Simulation summary

crystal & symmetry & system & functional & remark & result & lab value \\
\hline
W4S5Se3 & Cm & Cm order with 45% unlike pairs & PET-MAD-S 1.6+D3(BJ) (machine-learned potential) & - & formation enthalpy -0.87 eV per atom & - \\
κ-Fe3AlC & - & - & GGA-PBEsol & doubtful & mean NN distance 1.999 Å; a 3.692 Å; average nearest-neighbor distance at the 2-coordinate Fe site 1.846 Å & a = 3.758 Å (CaTiO3 type) \\
Bi2Sc4SeTe8 & Cm & - & r2SCAN+D3(BJ) & - & average nearest-neighbor distance at the 6-coordinate Sc site 2.936 Å & - \\
sodium oxide NaO & P4_2/mmc & - & GGA-PBE & doubtful: the k-mesh, or the interpolation on it, may be too coarse & DOS within ~0.2 eV of EF 0.693 states/eV per atom; Fermi-surface average of vF 2.295 10⁵ m/s & - \\